Computed values

formula  symmetry  system  method  remark  log10 of the solubility in S atoms per host atom (100 °C)  log10 of the solubility in S atoms per host atom (400 °C)  log10 of the solubility in S atoms per host atom (800 °C)
Ru  P6₃/mmc  bound vacancy–sulfur pair, equilibrated vacancies, P_S₂ = 1 bar, provided no compound phase forms  RPBE on rescaled r2SCAN geometries  not checked against measurements  -23.1  -14.3  -10.2
MoN  Pnma  S interstitial (Sᵢ), S_N plus the kicked-out N atom, p_H₂S = p_H₂ = 1 bar, competing compounds not considered  PBEsol on rescaled r2SCAN geometries  not checked against measurements; the defect's cell may have distorted, which slightly raises its energy; the small cell strains the interstitial, raising its energy  -61.5  -35.4  -23.2
TaN  P-6m2  S interstitial (Sᵢ), S_N plus the kicked-out N atom, p_H₂S = p_H₂ = 1 bar, competing compounds not considered  r2SCAN meta-GGA  not checked against measurements; the small cell strains the interstitial, raising its energy  -96.6  -54.7  -35.2
TiSi₂  Cmcm  S interstitial (Sᵢ), P_H₂S = P_H₂ = 1 bar, solid solution only, compounds not considered  RPBE on rescaled r2SCAN geometries  not checked against measurements  -69.4  -39.6  -25.7